Computed values

## Hf5ZnSb3 (space group P6_3/mcm, No. 193), indium on the antimony site (In_Sb), 16.7% In
DFT (PBEsol) results
electronic density of states near the Fermi level (within about 0.4 eV): 0.504 states/eV per atom

## PbBiO2Cl (space group P21/m), As substituting for Bi, 1 in 8
hybrid DFT (HSE06) results
lattice parameter a: 5.627 Å
b: 5.539 Å
lattice parameter c: 6.917 Å
mean dopant–neighbour distance over the 4 closest atoms: 1.938 Å
relative change in mean atomic volume: -0.833 %

## NaCuClI (space group P3m1, No. 156), neutral copper vacancy (V_Cu), 36-atom cell, from the pure elements
DFT (r2SCAN) results
remark: doubtful: it includes the strain energy of another functional's geometry
formation energy: -0.21 eV

## ScPt3Ga3 (space group R-3, No. 148), (0001) surface plane, 11.7 Å film
HISS results
E_vac − E_F: 2.91 eV

## CaCoNiSi2 (space group I-4m2, No. 119), neutral calcium vacancy (V_Ca), 25-atom cell, from the pure elements
hybrid DFT (HSE06) results
remark: doubtful: it includes the strain energy of another functional's geometry
formation energy: 3.38 eV

## ZrSnS2Te2 (space group Pm, No. 6)
r²SCAN+D3(BJ) results
computed band-gap energy: 0.00 eV

## SrYAuSe3 (space group P21/m)
DFT (PBEsol) results
average volume per atom: 25.0 Å³ per atom

## Ti3Te, (111)-oriented slab, about 7 Å thick, with Hf for the outermost Ti
DFT (PBEsol) results
electronic density of states near the Fermi level (within about 0.2 eV): 1.016 states/eV per atom

## Ca2Al3Si4 (space group P21), neutral Si interstitial, 36-atom cell
r²SCAN-L results
electronic density of states near the Fermi level (within about 0.4 eV): 0.376 states/eV per atom

## Ir2PtNiAl4 (space group P4mm, No. 99), ruthenium on the iridium site (Ru_Ir) (8-fold site), 1 in 8
DFT-LDA results
remark: doubtful: it includes the strain energy of another functional's geometry
substitution energy E_sub: 0.20 eV

## La5Ga4Al (space group P4/mmm, No. 123), (101) surface plane, 10.9 Å film
MACE-MPA-0 (machine-learned potential) results
surface energy: 0.97 J m⁻²

## MgPb3S4 (space group C2/m, No. 12), silver on the magnesium site (Ag_Mg), 1 in 6
PET-OMat-S (machine-learned potential) results
substitution energy E_sub: 2.52 eV